With r2SCAN, we obtain for an O atom (bonded to 3 Ga at 1.88 to 1.91 Å) in a-InGaZnO4 (cooling rate 270 K/ps) (melt-quench model no. 2, without defects) (remark: such values missed their lab check; a learned potential made the glass) a NQCC C_Q for ¹⁷O of 5.25 MHz and an asymmetry parameter η of the electric field gradient tensor of 0.46.